1. InAlAsSb (11-20) surface (#160), 3.9 Å thick: DFT-PBE mean distance to the nearest neighbour 2.553 Å, distance between the film's outermost nuclei 3.513 Å, shortest distance between two atoms 2.428 Å
2. epsilon-cobalt monosilicide (001) surface, 11.0 Å thick: DFT-PBEsol mean distance to the nearest neighbour 2.291 Å, distance between the film's outermost nuclei 9.475 Å, shortest distance between two atoms 2.266 Å
3. gallium(III) antimonide (110) surface (#123), 8.7 Å thick: DFT-PBE mean distance to the nearest neighbour 2.856 Å, distance between the film's outermost nuclei 5.832 Å, shortest distance between two atoms 2.842 Å
4. CsCd<sub>4</sub>P<sub>3</sub> (11-20) surface (#166), 10.9 Å thick: DFT-r2SCAN mean distance to the nearest neighbour 2.706 Å, distance between the film's outermost nuclei 9.863 Å, shortest distance between two atoms 2.487 Å
5. CuTiSn (10-10) surface (#186), 3.8 Å thick: DFT-PBE mean distance to the nearest neighbour 2.710 Å, distance between the film's outermost nuclei 2.811 Å, shortest distance between two atoms 2.598 Å
6. rutile iridium(IV) oxide (001) surface, 7.9 Å thick: DFT-PBEsol mean distance to the nearest neighbour 1.924 Å, distance between the film's outermost nuclei 6.347 Å, shortest distance between two atoms 1.891 Å
7. NbTiN<sub>2</sub> (10-10) surface (#164), 10.1 Å thick: DFT-PBEsol mean distance to the nearest neighbour 2.095 Å, distance between the film's outermost nuclei 8.777 Å, shortest distance between two atoms 1.987 Å
8. Bi2Sb2SeTe2S3, sheet: DFT-PBE mean distance to the nearest neighbour 2.801 Å, height between the outermost atoms 7.478 Å, lattice constant a 4.135 Å, lattice constant b 7.131 Å, mean distance from Te to its 3 nearest neighbours 3.031 Å, mean distance from S to its 3 nearest neighbours 2.803 Å
9. antifluorite Li2S (Fm-3m), (110) surface, 6.0 Å film: DFT-r2SCAN mean distance to the nearest neighbour 2.397 Å, distance between the film's outermost nuclei 3.962 Å, shortest distance between two atoms 2.380 Å
10. HfSn3Te2S6, sheet: DFT-r2SCAN mean distance to the nearest neighbour 2.604 Å, height between the outermost atoms 3.965 Å, lattice constant a 3.746 Å, lattice constant b 13.14 Å, mean distance from S to its 3 nearest neighbours 2.583 Å, mean distance from Te to its 3 nearest neighbours 2.917 Å
11. Ba<sub>2</sub>ZrS<sub>4</sub> (100) surface (#139), 4.9 Å thick: DFT-PBEsol mean distance to the nearest neighbour 2.632 Å, distance between the film's outermost nuclei 3.375 Å, shortest distance between two atoms 2.405 Å
12. BaAgO<sub>2</sub> (001) surface (#63), 4.4 Å thick: DFT-PBE mean distance to the nearest neighbour 2.189 Å, distance between the film's outermost nuclei 2.635 Å, shortest distance between two atoms 2.042 Å
13. Ti2Si3Ge (C2), (100) surface, 4.2 Å film: DFT-PBE mean distance to the nearest neighbour 2.467 Å, distance between the film's outermost nuclei 2.524 Å, shortest distance between two atoms 2.415 Å
14. NiCoAl (110) surface (#216), 5.8 Å thick: DFT-PBE mean distance to the nearest neighbour 2.313 Å, distance between the film's outermost nuclei 4.079 Å, shortest distance between two atoms 2.275 Å
15. HfTiTaN<sub>3</sub> (11-20) surface (#156), 7.7 Å thick: DFT (LDA) mean distance to the nearest neighbour 2.044 Å, distance between the film's outermost nuclei 6.199 Å, shortest distance between two atoms 1.974 Å
16. GeSiCSn (11-20) surface (#160), 7.5 Å thick: DFT-PBEsol mean distance to the nearest neighbour 2.052 Å, distance between the film's outermost nuclei 6.773 Å, shortest distance between two atoms 1.793 Å
17. KFe<sub>2</sub>As<sub>2</sub> (101) surface (#139), 3.6 Å thick: DFT-PBE mean distance to the nearest neighbour 2.539 Å, distance between the film's outermost nuclei 2.660 Å, shortest distance between two atoms 2.327 Å
18. RuNiSi4 (P4/mmm), (101) surface, 9.6 Å film: DFT-PBE mean distance to the nearest neighbour 2.350 Å, distance between the film's outermost nuclei 7.765 Å, shortest distance between two atoms 2.296 Å
19. MgCdZnO3 (P3m1), (11-20) surface, 6.3 Å film: DFT-PBE mean distance to the nearest neighbour 1.985 Å, distance between the film's outermost nuclei 5.228 Å, shortest distance between two atoms 1.910 Å
20. YScInN<sub>3</sub> (110) surface (#107), 9.5 Å thick: DFT-PBE mean distance to the nearest neighbour 2.254 Å, distance between the film's outermost nuclei 7.199 Å, shortest distance between two atoms 2.157 Å
21. TaWN<sub>2</sub> (11-20) surface (#187), 4.4 Å thick: DFT-PBE mean distance to the nearest neighbour 2.108 Å, distance between the film's outermost nuclei 2.767 Å, shortest distance between two atoms 2.070 Å
22. stannic sulfide (110) surface (#122), 7.8 Å thick: DFT-r2SCAN mean distance to the nearest neighbour 2.339 Å, distance between the film's outermost nuclei 7.909 Å, shortest distance between two atoms 2.207 Å
23. Mg4SSe3 (R3m), (11-20) surface, 10.3 Å film: DFT (LDA) mean distance to the nearest neighbour 2.460 Å, distance between the film's outermost nuclei 8.647 Å, shortest distance between two atoms 2.340 Å
24. HfZrS<sub>4</sub> (100) surface (#119), 7.6 Å thick: DFT-r2SCAN mean distance to the nearest neighbour 2.442 Å, distance between the film's outermost nuclei 6.020 Å, shortest distance between two atoms 2.344 Å